Simulation summary

Compound; System; Functional; Remark; Result
isolated slab with 5 metal-atom layers built from bulk Fm-3m HfO2 in the (111) orientation; in-plane lattice relaxed, with areas as cut, bare, held to its symmetry; r2SCAN+rVV10; "not checked against measurements; keeps its phase only while its symmetry is held; the k-mesh can miss a band edge"; "mean ionization potential (IP) of the top and bottom surfaces 7.47 eV; depth of the conduction band minimum below the vacuum level, averaged over both faces 2.90 eV; theoretical band gap (counting any surface states) 4.57 eV"
a free-standing (010) film of 6 cation layers cut from polar orthorhombic (Pca21) ZrO2; polar axis c, with 2 × (O replaced by 2 F) on each face per 27 Å² cell; one-shot HSE06 on r2SCAN+rVV10 orbitals and geometries; "this method missed its lab check; it may have no barrier to the lower form; only metastable; the k-mesh can miss a band edge"; "ionisation potential from the bulk valence band maximum at the higher-vacuum-level face 10.49 eV; bulk-based ionization potential (IP) of the surface with lower E_vac 8.68 eV"
free-standing (-101) slab of monoclinic (P21/c) Hf0.5Zr0.5O2 with 8 cation layers; Hf and Zr planes interleaved one by one, top and bottom faces each gaining 1 O as peroxide per 35 Å² cell; r2SCAN+rVV10; "the same calculation in HSE06 missed its lab check; the k-mesh can miss a band edge"; "ionisation potential from the bulk valence band maximum at the higher-vacuum-level face 8.28 eV; bulk-based ionization potential (IP) of the surface with lower E_vac 7.11 eV"
8-cation-layer rutile (P42/mnm) TiO2(100) slab in vacuum; adsorbate-free; one-shot HSE06 on r2SCAN+rVV10 orbitals and geometries; "this method missed its lab check; the k-mesh can miss a band edge"; IP (bulk VBM, average of both sides) 8.39 eV
free-standing (110) film of 10 cation layers cut from zinc blende (F-43m) AlN; 4.4 × 4.4 × 4.4 Å cell setting, 2×2 lateral supercell, uptake of 3 HF per 54 Å² of each surface; one-shot HSE06 on r2SCAN+rVV10 orbitals and geometries; "not checked against measurements; sensitive to the arrangement of H; the k-mesh can miss a band edge"; "mean ionization potential (IP) of the top and bottom surfaces 7.66 eV; depth of the conduction band minimum below the vacuum level, averaged over both faces 3.83 eV; theoretical band gap (counting any surface states) 3.83 eV"
freestanding (001)-oriented film of θ-phase Al2O3 (C2/m, 6 cation layers thick); 11.8 × 2.9 × 5.6 Å cell setting, 2×1 lateral supercell, uptake of 3 H2O per 34 Å² of each surface; r2SCAN+rVV10; "not checked against measurements; some molecules are loosely bound and turn easily; sensitive to the arrangement of H; the k-mesh can miss a band edge"; "IE (higher-E_vac face) 7.42 eV; IP (surface with the lower vacuum level) 6.94 eV; electron affinity χ on the side with the higher vacuum level 1.81 eV; lower-vacuum-level-side electron affinity 1.33 eV; theoretical band gap (counting any surface states) 5.61 eV"